Simulation summary

NbTa$_{6}$(11$\bar{2}$0) slab (space group R$\bar{3}$), film 12.3 angstroms in thickness by r2SCAN meta-GGA -> surface energy per unit area 2.87 J m⁻²
Pd$_{5}$PtGeSi$_{2}$(010) slab (space group Amm2), film 11.2 angstroms in thickness by DFT-LDA (remark: doubtful: it includes the strain energy of another functional's geometry) -> surface energy per unit area 1.94 J m⁻²
BaSrGe3 (space group Cmcm), (001) surface, 10.5 Å film by DFT (PBEsol) -> surface energy per unit area 0.58 J m⁻²
HgCd$_{2}$SeTe$_{2}$(010) slab (space group Cm), film 4.5 angstroms in thickness by DFT-LDA (remark: doubtful: it includes the strain energy of another functional's geometry) -> surface energy per unit area 0.28 J m⁻²
Pd$_{2}$CoHf$_{6}$(010) slab (space group Amm2), film 6.9 angstroms in thickness by HSE06 hybrid DFT (remark: doubtful: it includes the strain energy of another functional's geometry) -> surface energy per unit area 1.59 J m⁻²
Cu$_{3}$Pt(100) slab (space group I4/mmm), film 3.7 angstroms in thickness by DFT (PBEsol) -> surface energy per unit area 1.97 J m⁻²
Bi$_{5}$Y$_{6}$Te(010) slab (space group C2/m), film 19.8 angstroms in thickness by HSE06 hybrid DFT (remark: doubtful: it includes the strain energy of another functional's geometry) -> surface energy per unit area 1.06 J m⁻²
Pd$_{3}$Co(11$\bar{2}$0) slab (space group R$\bar{3}$m), film 5.4 angstroms in thickness by GAM -> surface energy per unit area 1.42 J m⁻²
Li$_{2}$RbF$_{3}$(100) slab (space group I4/mmm), film 5.8 angstroms in thickness by WC -> surface energy per unit area 0.47 J m⁻²
GaInAgLa(110) slab (space group F$\bar{4}$3m), film 10.0 angstroms in thickness by HSE06 hybrid DFT (remark: doubtful: it includes the strain energy of another functional's geometry) -> surface energy per unit area 0.72 J m⁻²
Ba8AuIn2 (space group C2/m), (110) surface, 11.2 Å film by HSE12s (remark: doubtful: it includes the strain energy of another functional's geometry) -> surface energy per unit area 0.41 J m⁻²
Ba$_{2}$SeH$_{2}$(10$\bar{1}$1) slab (space group P$\bar{3}$m1), film 13.9 angstroms in thickness by DFT (PBEsol) -> surface energy per unit area 0.68 J m⁻²